Computed values

- β-gallium sesquioxide, beryllium replacing gallium paired with chlorine replacing oxygen, ground-state configuration in each charge state: HSE06 hybrid DFT (remark: the spin is unsure; not checked against measurements) ΔE$_{form}$ at ε$_{vol}$ = -1.5% (hydrostatic), q = +2, E$_F$ at VBM 54 meV, ΔE$_{form}$ at ε$_{vol}$ = +1.5% (hydrostatic), q = +2, E$_F$ at VBM -59 meV, strain-induced shift in formation energy under -2% in-plane biaxial strain on (001), q = +2, E$_F$ = E$_{VBM}$ -181 meV, strain-induced shift in formation energy under +2% in-plane biaxial strain on (001), q = +2, E$_F$ = E$_{VBM}$ 345 meV, ΔE$_f$ (q = +2, E$_F$ = E$_{VBM}$) at -1% strain under uniaxial stress along [100] -87 meV, ΔE$_f$ (q = +2, E$_F$ = E$_{VBM}$) at +1% strain under uniaxial stress along [100] 88 meV
- m-hafnium(IV) oxide, niobium replacing hafnium paired with strontium replacing hafnium, ground-state configuration in each charge state: HSE06 hybrid DFT (remark: not checked against measurements) ΔE$_{form}$ at ε$_{vol}$ = -1.5% (hydrostatic), q = -1, E$_F$ at VBM 184 meV, ΔE$_{form}$ at ε$_{vol}$ = +1.5% (hydrostatic), q = -1, E$_F$ at VBM -187 meV, strain-induced shift in formation energy under -2% in-plane biaxial strain on (001), q = -1, E$_F$ = E$_{VBM}$ 444 meV, strain-induced shift in formation energy under +2% in-plane biaxial strain on (001), q = -1, E$_F$ = E$_{VBM}$ -460 meV, ΔE$_f$ (q = -1, E$_F$ = E$_{VBM}$) at -1% strain under uniaxial stress along [100] 103 meV, ΔE$_f$ (q = -1, E$_F$ = E$_{VBM}$) at +1% strain under uniaxial stress along [100] -111 meV
- zircon-type hafnium(IV) silicate, phosphorus replacing silicon paired with titanium replacing hafnium, ground-state configuration in each charge state: HSE06 hybrid DFT (remark: the supercell may bias an open shell's anisotropy; not checked against measurements) ΔE^f (q = 0, hydrostatic, ΔV/V$_0$ = -1.5%) -84 meV, ΔE^f (q = 0, hydrostatic, ΔV/V$_0$ = +1.5%) 72 meV, strain-induced shift in formation energy under -2% in-plane biaxial strain on (001), charge state q = 0 -215 meV, strain-induced shift in formation energy under +2% in-plane biaxial strain on (001), charge state q = 0 125 meV, formation energy at -1% strain under [100] uniaxial stress relative to the unstrained crystal, charge state 0, energetically most favourable orientation -61 meV, formation energy at +1% strain under [100] uniaxial stress relative to the unstrained crystal, charge state 0, energetically most favourable orientation 21 meV
- 4H-carborundum, arsenic replacing silicon paired with a silicon antisite on the carbon site, ground-state configuration in each charge state: HSE06 hybrid DFT (remark: not checked against measurements) ΔE$_{form}$ at ε$_{vol}$ = -1.5% (hydrostatic), q = -1, E$_F$ at VBM 446 meV, ΔE$_{form}$ at ε$_{vol}$ = +1.5% (hydrostatic), q = -1, E$_F$ at VBM -438 meV, strain-induced shift in formation energy under -2% in-plane biaxial strain on (001), q = -1, E$_F$ = E$_{VBM}$ 810 meV, strain-induced shift in formation energy under +2% in-plane biaxial strain on (001), q = -1, E$_F$ = E$_{VBM}$ -1032 meV, strain-induced shift in formation energy for the lowest-energy defect orientation, uniaxial stress along [100], -1% strain, q = -1, E$_F$ = E$_{VBM}$ 68 meV, strain-induced shift in formation energy for the lowest-energy defect orientation, uniaxial stress along [100], +1% strain, q = -1, E$_F$ = E$_{VBM}$ -307 meV
- corundum (aluminum(III) oxide), calcium replacing aluminum paired with zirconium replacing aluminum, ground-state configuration in each charge state: HSE06 hybrid DFT (remark: the supercell may bias an open shell's anisotropy; not checked against measurements) ΔE$_{form}$ at ε$_{vol}$ = -1.5% (hydrostatic), q = -1, E$_F$ at VBM 614 meV, ΔE$_{form}$ at ε$_{vol}$ = +1.5% (hydrostatic), q = -1, E$_F$ at VBM -598 meV, strain-induced shift in formation energy under -2% in-plane biaxial strain on (001), q = -1, E$_F$ = E$_{VBM}$ 1544 meV, strain-induced shift in formation energy under +2% in-plane biaxial strain on (001), q = -1, E$_F$ = E$_{VBM}$ -1692 meV, strain-induced shift in formation energy for the lowest-energy defect orientation, uniaxial stress along [100], -1% strain, q = -1, E$_F$ = E$_{VBM}$ 261 meV, strain-induced shift in formation energy for the lowest-energy defect orientation, uniaxial stress along [100], +1% strain, q = -1, E$_F$ = E$_{VBM}$ -305 meV
- fluorite calcium difluoride, oxygen replacing fluorine paired with oxygen replacing fluorine, ground-state configuration in each charge state: HSE06 hybrid DFT (remark: the supercell may bias an open shell's anisotropy; not checked against measurements) ΔE$_{form}$ at ε$_{vol}$ = -1.5% (hydrostatic), q = +1, E$_F$ at VBM 61 meV, ΔE$_{form}$ at ε$_{vol}$ = +1.5% (hydrostatic), q = +1, E$_F$ at VBM -61 meV, ΔE$_f$ at -2% biaxial strain in the (001) plane, lowest-energy defect orientation, q = +1, E$_F$ = E$_{VBM}$ 117 meV, ΔE$_f$ at +2% biaxial strain in the (001) plane, lowest-energy defect orientation, q = +1, E$_F$ = E$_{VBM}$ -108 meV, strain-induced shift in formation energy for the lowest-energy defect orientation, uniaxial stress along [110], -1% strain, q = +1, E$_F$ = E$_{VBM}$ 13 meV, strain-induced shift in formation energy for the lowest-energy defect orientation, uniaxial stress along [110], +1% strain, q = +1, E$_F$ = E$_{VBM}$ -34 meV
- bcc elemental iron, substitutional gallium atom: RPBE (remark: this method missed its lab check) formation energy change ΔE$_{form}$ for a -1.5% hydrostatic change in cell volume 81 meV, formation energy change ΔE$_{form}$ for a +1.5% hydrostatic change in cell volume -83 meV, formation energy relative to the unstrained crystal at -2% biaxial strain in the (110) plane 129 meV, formation energy relative to the unstrained crystal at +2% biaxial strain in the (110) plane -115 meV, ΔE$_f$ at -1% strain under uniaxial stress along [100] 15 meV, ΔE$_f$ at +1% strain under uniaxial stress along [100] -18 meV
- wurtzite AlN (P63mc), Hf on Al's site next to Zn on Al's site, in its lowest form at each charge: HSE06 hybrid DFT (remark: not checked against measurements) ΔE^f (q = 0, hydrostatic, ΔV/V$_0$ = -1.5%) 232 meV, ΔE^f (q = 0, hydrostatic, ΔV/V$_0$ = +1.5%) -226 meV, strain-induced shift in formation energy under -2% in-plane biaxial strain on (001), charge state q = 0 552 meV, strain-induced shift in formation energy under +2% in-plane biaxial strain on (001), charge state q = 0 -566 meV, formation energy at -1% strain under [100] uniaxial stress relative to the unstrained crystal, charge state 0, energetically most favourable orientation 95 meV, formation energy at +1% strain under [100] uniaxial stress relative to the unstrained crystal, charge state 0, energetically most favourable orientation -104 meV
- beta-trisilicon tetranitride (P6$_3$/m, #176), carbon replacing silicon paired with carbon replacing silicon, ground-state configuration in each charge state: HSE06 hybrid DFT (remark: the pair may not be bound; not checked against measurements) ΔE^f (q = 0, hydrostatic, ΔV/V$_0$ = -1.5%) -252 meV, ΔE^f (q = 0, hydrostatic, ΔV/V$_0$ = +1.5%) 223 meV, strain-induced shift in formation energy under -2% in-plane biaxial strain on (001), charge state q = 0 -466 meV, strain-induced shift in formation energy under +2% in-plane biaxial strain on (001), charge state q = 0 277 meV, formation energy at -1% strain under [100] uniaxial stress relative to the unstrained crystal, charge state 0, energetically most favourable orientation -122 meV, formation energy at +1% strain under [100] uniaxial stress relative to the unstrained crystal, charge state 0, energetically most favourable orientation 6 meV
- bixbyite scandium sesquioxide, aluminum replacing scandium paired with fluorine replacing oxygen, ground-state configuration in each charge state: HSE06 hybrid DFT (remark: the supercell may bias an open shell's anisotropy; not checked against measurements) ΔE^f (q = 0, hydrostatic, ΔV/V$_0$ = -1.5%) -96 meV, ΔE^f (q = 0, hydrostatic, ΔV/V$_0$ = +1.5%) 87 meV, formation energy shift for q = 0 under -2% in-plane biaxial strain on (001), energetically preferred orientation -158 meV, formation energy at -1% strain under [110] uniaxial stress relative to the unstrained crystal, charge state 0, energetically most favourable orientation -52 meV, formation energy at +1% strain under [110] uniaxial stress relative to the unstrained crystal, charge state 0, energetically most favourable orientation 6 meV